DFT results

crystal  space group  system  method  remark  result  experiment
Hf4Se7Te  P3m1  -  r²SCAN+D3(BJ)  -  a-axis lattice constant 3.767 Å; c-axis length 25.13 Å  -
intermetallic Ru5Ir2Ni3  P3m1  Mo substitutional on Ru (site 5 of 5), 6.67% Mo  PBEsol  -  a-axis lattice constant 2.678 Å; c-axis length 20.68 Å; ⟨d_NN⟩ (dopant site, 12-fold coordination) 2.662 Å; ΔV_atom/V_atom 0.514 %  -
ZrAu  P4/nmm  Ag substituting for Au, 1 in 16  r²SCAN  -  a-axis lattice constant 3.536 Å; c-axis length 6.371 Å; ⟨d_NN⟩ (dopant site, 14-fold coordination) 3.133 Å; ΔV_atom/V_atom 0.006 %  -
Zr3TiWSi3  P-6c2  Hf substituting for Zr, 1 in 12  r²SCAN  -  a-axis lattice constant 7.753 Å; c-axis length 5.279 Å; ⟨d_NN⟩ (dopant site, 15-fold coordination) 3.105 Å; ΔV_atom/V_atom -0.243 %  -
chalcopyrite ZnGeP2  -  Pb substitutional on Ge, 10% Pb  HSE06  -  a-axis lattice constant 5.499 Å; c-axis length 10.84 Å; ⟨d_NN⟩ (dopant site, 4-fold coordination) 2.556 Å; ΔV_atom/V_atom 1.775 %  -
intermetallic In3Au3PdSn2  P3m1  Sb substitutional on Sn (10-fold site), 1 in 8  r²SCAN  -  a-axis lattice constant 4.545 Å; c-axis length 11.80 Å; ⟨d_NN⟩ (dopant site, 10-fold coordination) 3.172 Å; ΔV_atom/V_atom 0.304 %  -
ordered Cd0.5Zn0.5I2  P-4m2  -  r²SCAN+D3(BJ)  -  a-axis lattice constant 4.256 Å; c-axis length 12.76 Å  -
intermetallic Ir3PtGa4  P4/mmm  Ge substitutional on Ga (14-fold site), 1 in 16  r²SCAN  -  a-axis lattice constant 2.899 Å; c-axis length 13.48 Å; ⟨d_NN⟩ (dopant site, 14-fold coordination) 2.799 Å; ΔV_atom/V_atom 0.216 %  -
Y4Ge2N  I4/mmm  Si substituting for Ge, 1 in 10  r²SCAN  -  a-axis lattice constant 4.575 Å; c-axis length 15.26 Å; ⟨d_NN⟩ (dopant site, 9-fold coordination) 3.125 Å; ΔV_atom/V_atom -0.050 %  -
ZnC4H2O4  C2/c  -  PBEsol  -  a-axis lattice constant 7.199 Å; unit-cell parameter b 6.556 Å; c-axis length 13.35 Å  -
MgC2 (magnesium carbide)  P4_2/mnm  Nb substitutional on Mg, 1 in 16  HSE06  -  a-axis lattice constant 3.930 Å; c-axis length 4.888 Å; ⟨d_NN⟩ (dopant site, 2-fold coordination) 2.201 Å; ΔV_atom/V_atom -1.126 %  -
scheelite ScVO4  -  Pb substitutional on vanadium, 10% Pb  r²SCAN  -  a-axis lattice constant 4.896 Å; c-axis length 10.63 Å; ⟨d_NN⟩ (dopant site, 4-fold coordination) 2.035 Å; ΔV_atom/V_atom 1.971 %  -
SrLaTi2O6 (strontium lanthanum titanium oxide)  Pmn2_1  C substitutional on O (site 3 of 4), 1 in 24  r²SCAN  -  a-axis lattice constant 7.797 Å; unit-cell parameter b 5.573 Å; c-axis length 5.581 Å; ⟨d_NN⟩ (dopant site, 2-fold coordination) 1.935 Å; ΔV_atom/V_atom 0.506 %  -
intermetallic ZnSnBi2  I-42d  Pb substitutional on Sn, 1 in 8  r²SCAN  -  a-axis lattice constant 6.518 Å; c-axis length 13.14 Å; ⟨d_NN⟩ (dopant site, 4-fold coordination) 3.002 Å; ΔV_atom/V_atom 0.502 %  -
MgPd4Sn2  R-3m  -  r²SCAN  -  a-axis lattice constant 4.461 Å; c-axis length 21.88 Å; mass density 9.080 g/cm³; average nearest-neighbor distance ⟨d_NN⟩ 2.701 Å; minimum atomic pair distance r_min 2.677 Å  -
Sr3AsSb  Pmmn  -  r²SCAN  -  a-axis lattice constant 4.774 Å; unit-cell parameter b 7.666 Å; c-axis length 9.770 Å; mass density 4.268 g/cm³; average nearest-neighbor distance ⟨d_NN⟩ 3.178 Å; mean nearest-neighbour (NN) distance of arsenic for a coordination number of 7 3.176 Å  -
double perovskite Ba2LuTaO6  -  La substitutional on Ba, 1 in 8  r²SCAN  -  a-axis lattice constant 8.366 Å; ⟨d_NN⟩ (dopant site, 12-fold coordination) 2.873 Å; ΔV_atom/V_atom -0.682 %  -
intermetallic Ag3Hg  Pm-3m  Al substitutional on Hg, 1 in 8  r²SCAN  -  a-axis lattice constant 4.172 Å; ⟨d_NN⟩ (dopant site, 12-fold coordination) 2.886 Å; ΔV_atom/V_atom -0.940 %  -
intermetallic TaRh  Pmma  Ti substitutional on Ta (site 1 of 2), 1 in 12  r²SCAN  -  a-axis lattice constant 13.65 Å; unit-cell parameter b 2.858 Å; c-axis length 4.791 Å; ⟨d_NN⟩ (dopant site, 12-fold coordination) 2.805 Å; ΔV_atom/V_atom -0.367 %  -
intermetallic Rh3CuGa4  I4/mmm  -  PBEsol  -  a-axis lattice constant 4.025 Å; c-axis length 13.30 Å; mass density 10.03 g/cm³; average nearest-neighbor distance ⟨d_NN⟩ 2.538 Å; minimum atomic pair distance r_min 2.510 Å  -
ThCr2Si2-type NpFe2Ge2  -  -  PBEsol  doubtful  a-axis lattice constant 3.963 Å; c-axis length 9.726 Å; mass density 10.74 g/cm³; average nearest-neighbor distance ⟨d_NN⟩ 2.458 Å; minimum atomic pair distance r_min 2.305 Å  a = 3.918 Å (ThCr2Si2 type)
intermetallic Ta4Co3  P6/mmm  -  r²SCAN  -  a-axis lattice constant 4.865 Å; c-axis length 4.910 Å  -
CaYSe2 (calcium yttrium selenide)  R-3m  Cl substitutional on Se, 1 in 14  r²SCAN  -  a-axis lattice constant 4.089 Å; c-axis length 20.41 Å; ⟨d_NN⟩ (dopant site, 6-fold coordination) 3.016 Å; ΔV_atom/V_atom -0.440 %  -
Ga4AlP2Sb3  R3m  Cd substituting for Ga (site 3 of 4), 1 in 16  r²SCAN  -  a-axis lattice constant 4.156 Å; c-axis length 51.31 Å; ⟨d_NN⟩ (dopant site, 4-fold coordination) 2.632 Å; ΔV_atom/V_atom 0.632 %  -
PdS (palladium sulfide)  P6_3/mmc  -  r²SCAN  -  a-axis lattice constant 3.600 Å; c-axis length 5.782 Å; mass density 7.086 g/cm³; average nearest-neighbor distance ⟨d_NN⟩ 2.532 Å; mean nearest-neighbour (NN) distance of sulfur for a coordination number of 6 2.532 Å  PdS (tetragonal, P42/m): density 6.6 g/cm³ (298.15 K)
Ni5SiS2  I4/mmm  -  r²SCAN+D3(BJ)  -  a-axis lattice constant 3.494 Å; c-axis length 16.83 Å; mass density 6.236 g/cm³; average nearest-neighbor distance ⟨d_NN⟩ 2.249 Å; mean nearest-neighbour (NN) distance of sulfur for a coordination number of 4 2.185 Å  -
GeF2  P2_12_12_1  Sn substitutional on Ge, 25% Sn  r²SCAN+rVV10  -  a-axis lattice constant 4.785 Å; unit-cell parameter b 4.971 Å  -
La2PdGe2 (lanthanum palladium germanide)  C2/m  -  r²SCAN  -  a-axis lattice constant 11.14 Å; unit-cell parameter b 4.435 Å; c-axis length 11.34 Å  -
TiVMo2N4 (titanium vanadium molybdenum nitride)  P3m1  Sn substitutional on vanadium, 1 in 4  r²SCAN  -  a-axis lattice constant 2.861 Å; c-axis length 11.14 Å; ⟨d_NN⟩ (dopant site, 6-fold coordination) 2.217 Å; ΔV_atom/V_atom 3.045 %  -
intermetallic Hf5Ir3  P6_3/mcm  Au substitutional on Ir, 8.33% Au  r²SCAN  -  a-axis lattice constant 7.971 Å; c-axis length 5.497 Å; ⟨d_NN⟩ (dopant site, 11-fold coordination) 2.961 Å; ΔV_atom/V_atom 0.696 %  -
MoRuCoSi3  R3m  -  r²SCAN  -  a-axis lattice constant 3.891 Å; c-axis length 39.76 Å  -
AgInTe2 (silver indium telluride)  I-42d  Sb substitutional on Ag, 1 in 8  r²SCAN  -  a-axis lattice constant 6.622 Å; c-axis length 12.87 Å; ⟨d_NN⟩ (dopant site, 4-fold coordination) 3.024 Å; ΔV_atom/V_atom 3.438 %  -